Calculated properties

According to PBE0@PBE, the (100) surface of In2Ga3As5 (C2) (18.5 Å film) has a calculated electronic band gap of 2.0 eV. In the lab, Ga0.6In0.4As (alloy, F-43m) shows a band gap of 0.9 eV (polycrystal, direct, n-type, extrapolated to 0 K, optical absorption).

At the DFT-PBE level, the ordered W0.8Mo0.2 (0001) surface (R-3m) (13.7 Å thick film) shows a calculated electronic band gap of 0.0 eV.